Simulation summary

Compound, Space group, Case, Functional, Remark, Lowest optical phonon frequency at Γ (imaginary shown as negative) [cm-1]
BaTiPb2O6, P4mm, -, MACE-MPA-0 (machine-learned potential), -, -73.75
InCdAsTe, R3m, -, PBEsol, -, 33.43
AuNaCl4, P2_1/c, -, PET-OMAD-S+D3(BJ) (machine-learned potential), -, 30.67
Au3Mn5, P4/mmm, -, PBEsol, not the ground state, 56.00
ZrTeHI, R3m, -, PET-OMat-S+D3(BJ) (machine-learned potential), -, 94.45
Fe5Si7, I4mm, -, MACE-MPA-0 (machine-learned potential), -, 92.12
Cr3Sn, Pm-3n, -, PBEsol, -, 94.86
B6NP4As, P3m1, -, GFN1-xTB (tight binding), -, 98.04
Fe6NiGe, P4/mmm, -, PET-OMat-S (machine-learned potential), doubtful: it relaxed to a cell whose proportions differ from the given one's by over 8%, 148.4
Zn2KCsAs2, P-3m1, -, BLYP, -, 35.40
Ga2BN3, Imm2, at 2.5 GPa, PBEsol, -, 176.9
PbSn4SiN2, P2/m, -, PBEsol, -, -210.2
CTe2, Pnma, -, HSE06+D3, -, 10.14
Fe5ZrSc4, P4/mmm, -, LDA, -, 52.03
ZnRuMn2C, P4/mmm, -, PET-OMat-S (machine-learned potential), not the ground state, 101.9
AlAg2Ti, Fm-3m, -, PBEsol, -, 114.3
In4HgP4Te, R3m, -, MACE-MPA-0 (machine-learned potential), -, 20.81
ZrAl2PbO6, R32, -, PBEsol, -, -230.8
MnAg2MgO4, P2/m, -, MACE-MPA-0 (machine-learned potential), -, 84.28
Ta7W5, Cmmm, -, PET-OMat-S (machine-learned potential), -, 66.30
NiRu2, Cmcm, -, HSE06, -, 114.4
C5H7N11O6, P-1, at 2 GPa, rVV10, -, 51.07
Al3Pd5, Cmmm, -, EAM (force field), doubtful: it relaxed to a cell whose proportions differ from the given one's by over 8%, 76.38
In3AuTi4, P4/mmm, -, PBEsol, -, 57.30
Zn2Fe3Ho, P6/mmm, -, PET-OMat-S (machine-learned potential), -, 40.89
PbAgY, P6_3/mmc, -, HSE12s+SOC, -, -80.17
Sn3SeTe2, P-3m1, uniaxial [0001] strain of -0.5%, PBEsol, -, 27.06
AuAgCo2In2, P3m1, -, PET-OMat-S (machine-learned potential), -, 65.63
Pt3CaB, P4mm, -, PET-OMat-S (machine-learned potential), -, 85.57
Pb2SnS2Te, P-3m1, -, PET-OMAD-S (machine-learned potential), -, 19.93
Mo2HfN2, Immm, -, PBEsol, -, -47.61
LuSb2O4Cl, P4/mmm, -, r²SCAN, -, 72.84